First-principles data

GGA-PBEsol run on Mo2Pd3Au3 (Pmmn) finished: electronic density of states near the Fermi level (within about 0.4 eV) = 1.047 states/eV per atom, spin polarisation of the electronic states near the Fermi level = 5.76 %, maximum site-projected spin moment = 0.588 μB
r2SCAN+D3(BJ) run on triclinic C₄N₅O₃ (P-1), at 4.5 GPa finished: electronic density of states near the Fermi level (within about 0.4 eV) = 0.192 states/eV per atom
rVV10 run on tetragonal Zr-Ti-Ag-Au compound Zr₄Ti₄Ag₃Au (I4mm) finished: electronic density of states near the Fermi level (within about 0.4 eV) = 0.951 states/eV per atom
HSE run on tetragonal Mg-Zr-Pt compound MgZr₂Pt₉ (P4/mmm), -1% biaxial strain in the (110) plane finished: electronic density of states near the Fermi level (within about 0.4 eV) = 0.413 states/eV per atom, E(ε) − E(0) = 4.012 meV/atom, average in-plane normal stress (+ tensile, − compressive) = -4.075 GPa